Simulation summary

harmonic transition-state theory on RPBE//rev-vdW-DF2 run on elementary step O3(ad) → O2(ad) + O(ad) on acac-modified Ir(111) (ligand density 1.9 nm⁻²), 1.61 nm² cell, acac: acetylacetonate (remark: no saddle was found on the path) finished: log10 of the reaction probability per collision from the gas (300 °C, if the layer doesn't block it) = 0.0
HSE run on a C dangling bond (backed by three Si) near the interface of Al2O3 on 4H-SiC(0001), 0.9 Å into the 4H-SiC from interface 2, the C face, (000-1), of 4H-SiC against Al2O3, total charge +1, reaction: C-H → bare C + H in a nearby bond (remark: one path at one site in one model; the bonds that change differ from those named; this method missed its lab check) finished: energy of the transition state relative to the neutral passivated site alone and a hole at the valence edge of 4H-SiC = 2.94 eV, energy of the final state relative to the neutral passivated site alone and a hole at the valence edge of 4H-SiC = 0.33 eV
rev-vdW-DF2 run on hydroxylated wurtzite ZnO(0001) slab carrying 5.6 bridging OH groups per square nanometer, band of the bend of OH bonded to three Zn (mixed with the bend of OH bonded to Mo and Zn; Mo-O stretch of OH bonded to Mo and Zn; the lower in wavenumber of 2 such; one mode per cell) at the reacting site after the step O-H* + MoO2Cl2 → O-MoO2Cl* + HCl, 1.1 nm² cell (remark: not checked against measurements; the slab has an unscreened polarization field; the product may have lower forms) finished: infrared intensity (per cell, field normal to the surface) = 1.7 km/mol
RPBE on r²SCAN geometries run on Ru2Al3 (I4/mmm, No. 139), calcium diffusing by the vacancy mechanism, on Ru's site, paired with a vacancy of Ru (remark: the same calculation in r2SCAN missed its lab check) finished: activation energy of diffusion at a fixed vacancy concentration = 2.11 eV